1. Gd2Cu2O2TeSe (P4mm, No. 99): r2SCAN electron mass (in the ab plane) 0.33 m_e, electron mass (along c) 0.60 m_e
2. Cu2P8Se3Br2 (Pbcm, No. 57): r2SCAN+rVV10 electron mass (along a) 0.71 m_e, electron mass (along c) 0.71 m_e, electron mass (along b) 1.2 m_e
3. C10H16Br2N2O2S (P-1, No. 2): r2SCAN+rVV10 electron mass (at 15° from [111]) 15 m_e, electron mass (at 23° from [1−1−1]) 32 m_e
4. AcBi2O4At (P4/mmm, No. 123): r2SCAN electron mass (in the ab plane) 0.13 m_e, electron mass (along c) 0.70 m_e
5. RbGdBeS3 (Cmcm): r2SCAN+rVV10 electron mass (along a) 0.54 m_e, electron mass (along b) 1.1 m_e, electron mass (along c) 1.4 m_e
6. Rb3Tl3SrBr8 (rubidium thallium strontium bromide) (R-3m, No. 166): r2SCAN+rVV10 electron mass (in the ab plane) 0.47 m_e, electron mass (along c) 1.0 m_e
7. C14H14N4O3S (P2_1, No. 4): r2SCAN+rVV10 electron mass (along b) 1.5 m_e, electron mass (along a) 2.8 m_e
8. CsCu2Sc3Se6 (cesium copper scandium selenide) (C2/m, No. 12): r2SCAN electron mass (at 5° from a) 0.46 m_e, electron mass (along b) 0.88 m_e, electron mass (at 5° from the normal to the ab plane) 3.4 m_e
9. YAgMgTe3 (yttrium silver magnesium telluride) (P2_1/m, No. 11): r2SCAN+rVV10 electron mass (along a) 0.17 m_e, electron mass (along b) 0.37 m_e, electron mass (normal to the ab plane) 2.5 m_e
10. GdLuCu2O2Te2 (P4mm): r2SCAN electron mass (in the ab plane) 3.1 m_e, electron mass (along c) 1.3 m_e
11. Na3Tl3HgCl8 (R-3m): r2SCAN+rVV10 electron mass (in the ab plane) 0.91 m_e, electron mass (along c) 2.1 m_e
12. BaSr2MnSe4 (barium strontium manganese selenide) (Cmcm, No. 63): r2SCAN+rVV10 electron mass (along a) 0.47 m_e, electron mass (along b) 0.78 m_e, electron mass (along c) 1.1 m_e